DFT results

compound, system, theory, remark, result
H-terminated Si(001)-(2×1) under +3.0% biaxial strain, "reaction Si2H6(g) + H* → SiH3* + SiH4(g) (exchange with a surface group; the molecule's Si atom gives one of its own H atoms to the leaving group, and takes the surface's) at a surface Si atom, lateral cell area of 2.51 nm²", transition-state theory on HSE06-D3(BJ)//r²SCAN+rVV10, not checked against measurements, "log10 of the rate constant of crossing the barrier in s⁻¹ (from the adsorbed state, 800 °C) 4.3; log10 of the rate constant of crossing the barrier in s⁻¹ (from the adsorbed state, 1000 °C) 5.7"
α-cristobalite SiO2(101) terminated by 4.9 non-geminal single silanol groups per nm², "reaction O-H* + Ir(MeCp)(chd) → O-Ir(chd)* + MeCpH (first ligand exchange; chd = 1,3-cyclohexadiene), lateral cell area of 1.63 nm²", transition-state theory on r²SCAN+rVV10, this method missed its lab check on barriers; the products lie above the transition state, "log10 of the rate constant of crossing the barrier in s⁻¹ (from the adsorbed state, 100 °C) -7.9; log10 of the rate constant of crossing the barrier in s⁻¹ (from the adsorbed state, 200 °C) -3.7; log10 of the rate constant of crossing the barrier in s⁻¹ (from the adsorbed state, 300 °C) -0.9; log10 of the rate constant of crossing the barrier in s⁻¹ (from the adsorbed state, 400 °C) 1.1"